TiTaMo4 (space group No. 65), (100) slab, 4.4 Å thick film
functional: r2SCAN+SOC
density of states N(E) averaged over approximately EF ± 0.2 eV: 1.474 states/eV per atom

HfPtS2Se2 (space group No. 156), neutral Pt-site vacancy, supercell of 24 atoms
functional: M06-SX
calculated largest gap near EF: 1.106 eV
calculated ε(lowest unoccupied) − ε(highest occupied): 1.106 eV

Cd4OF6 (space group No. 137), neutral F-site vacancy (site 1 of 2), 44-atom host supercell, chemical potentials taken from the elemental phases
functional: HSE06
remark: doubtful: it includes the strain energy of another functional's geometry
ΔEf: 4.62 eV

CaPb4S5 (space group I4/m), neutral S vacancy (next to 2 Ca and 4 Pb), 40-atom cell, from the pure elements
functional: LDA
ΔEf: 3.01 eV

NaLi2CrO4 (space group No. 121), (100) slab, 5.0 Å thick film
functional: WC
max. atomic spin moment ms: 0.887 Bohr magnetons

CaYAgS3 (space group No. 12), As on the S site (next to 4 Ag and 2 Y), substitution level 1/18
functional: HSE06
remark: doubtful: it includes the strain energy of another functional's geometry
substitution energy: 2.22 eV

Al5N2PSbAs (space group No. 8)
functional: r2SCAN
mean atomic volume: 16.7 A^3/atom

TiVGe (space group No. 129), Sn on the Ge site, substitution level 1/8
functional: PBEsol
density of states N(E) averaged over approximately EF ± 0.4 eV: 0.622 states/eV per atom

Cd6S5Se (space group Pmmm), As substituting for S (site 3 of 3), 1 in 20
functional: MACE-MPA-0 (machine-learned potential)
substitution energy: 1.38 eV

Zr3Ir2RhAl3 (space group No. 189), (10-10) slab, 18.3 Å thick film
functional: r2SCAN+SOC
remark: doubtful: it includes the strain energy of another functional's geometry
surface energy γ: 2.22 J m-2

Hf2TiN2 (space group No. 12)
functional: r2SCAN
lattice constant a: 10.05 Å
lattice parameter b: 4.616 Å
unit cell dimension c: 6.152 Å
mass per unit volume: 11.04 g/cm3
mean NN distance: 2.109 Å
angle β between the conventional lattice vectors a and c: 114.1 °

sulphur (space group No. 154), substitutional Pb, substitution level 1/54
functional: r2SCAN
substitution energy: -0.44 eV

layered antiperovskite Na4OI2
functional: PBEsol
calculated largest gap near EF: 2.322 eV
calculated ε(lowest unoccupied) − ε(highest occupied): 2.322 eV

VGeO4 (space group No. 109), (110) slab, 4.4 Å thick film
functional: WC
calculated bandgap energy: 0.00 eV

Zr3Zn2O (space group No. 213), (001) slab, 7.2 Å thick film
functional: r2SCAN
electron work function: 3.46 eV

ordered HgSn0.5Ge0.5As0.5P1.5 (space group No. 1)
functional: HSE06
calculated bandgap energy: 0.33 eV

Cd3HgZn2S6 (space group P3m1)
functional: WC
calculated largest gap near EF: 0.847 eV
calculated ε(lowest unoccupied) − ε(highest occupied): 0.847 eV

ZrTiN (space group No. 12), (010) slab, 6.3 Å thick film
functional: HSEsol
remark: doubtful: it includes the strain energy of another functional's geometry
surface energy γ: 2.53 J m-2

InAlS3 (space group C2/m)
functional: optPBE-vdW
me*: 0.27 m_e

La7Bi3N2 (space group Cmmm), (100) surface, 7.7 Å film
functional: r2SCAN
electron work function: 2.64 eV

ScPt7 (space group No. 225), neutral Sc antisite on the Pt site (next to 12 Pt), supercell of 32 atoms
functional: PBEsol
density of states N(E) averaged over approximately EF ± 0.4 eV: 0.925 states/eV per atom

FePtNi2 (space group No. 139), (100) slab, 5.5 Å thick film
functional: r2SCAN
density of states N(E) averaged over approximately EF ± 0.2 eV: 0.932 states/eV per atom
spin polarisation near the Fermi level: -62.69 %
max. atomic spin moment ms: 3.319 Bohr magnetons

CrTa2NbC4 (space group R3m), Sn substituting for Nb, 1 in 4
functional: PBEsol
remark: doubtful: this method may have relaxed the cell to another structure than the given one
density of states N(E) averaged over approximately EF ± 0.4 eV: 0.450 states/eV per atom
spin polarisation near the Fermi level: 9.33 %
total spin moment ms of the cell: 3.328 Bohr magnetons
max. atomic spin moment ms: 1.404 Bohr magnetons

ScZrZn2 (space group No. 63)
functional: HSE06
remark: doubtful: it includes the strain energy of another functional's geometry
formation energy: -0.33 eV/atom

AuIn4Sb (space group No. 166), (11-20) slab, 6.9 Å thick film
functional: PBEsol
density of states N(E) averaged over approximately EF ± 0.2 eV: 0.448 states/eV per atom

LaGa3 (space group No. 12), (001) slab, 13.9 Å thick film
functional: HSEsol
electron work function: 3.96 eV

MgCuAs (space group No. 62), neutral Mg-site vacancy (9-fold site), supercell of 48 atoms
functional: HSE06
calculated largest gap near EF: 0.286 eV
calculated ε(lowest unoccupied) − ε(highest occupied): 0.000 eV

Sn2SiGe2 (space group C2/m), (110) surface, 9.7 Å film
functional: r2SCAN
surface energy γ: 0.54 J m-2

MgSb2F8, neutral F-site vacancy (site 1 of 3) in a sheet, supercell of 33 atoms
functional: r2SCAN+D3(BJ)-ATM
remark: doubtful
CBM depth below vacuum: 2.69 eV

YAlO3, (010) film, about 11 Å thick (on the ordered crystal's own axes), with Se for the outermost O
functional: HSE06
CBM depth below vacuum: 4.14 eV

InAuZrTe3 (space group P21/m)
functional: PBEsol
lattice constant a: 8.647 Å
lattice parameter b: 4.065 Å
unit cell dimension c: 9.968 Å
mass per unit volume: 7.889 g/cm3
mean NN distance: 2.878 Å
angle β between the conventional lattice vectors a and c: 109.2 °

Sc2AsO (space group No. 166)
functional: r2SCAN
density of states N(E) averaged over approximately EF ± 0.4 eV: 0.372 states/eV per atom